Simulation summary

amorphous In-Ga-Zn-O (In:Ga:Zn = 2:1:3), O atom (bonded to 2 In and 2 Zn; 2.44 Å from the defect) at an O vacancy with one H 2.6 Å away (charge -1; as H on metal; the missing O was bonded to 3 In and 1 Zn; the metals nearest to the vacant site are In at 1.8 Å, Zn at 2.3 Å, In at 2.3 Å, In at 2.6 Å and Zn at 2.8 Å) by r2SCAN (remark: not checked against measurements; a learned potential made the glass; it may ionize in a larger cell; metals trap two of the electrons, and in HSE06 such forms are almost never as stable as charge +1; without the cell's charged background, about 0.2 eV higher per unit of positive charge; with the core hole its sign may differ) => initial-state contribution to the O 1s binding energy shift from the average over O atoms in the defect-free film -0.04 eV, change in the atom's initial-state O 1s binding energy on introducing the defect -0.05 eV
bare Ag(111), ordered monolayer of the phosphonic acid C10H6F17O3P (R-PO(OH)2 → RPO3* + H2, R = 1H,1H,2H,2H-perfluorodecyl), 2.78 molecules per nm², 1 per cell by rev-vdW-DF2 (remark: this kind of calculation missed its lab check) => monolayer thickness d between the uppermost atoms of the uncoated substrate and of the molecules, neglecting H 12.8 Å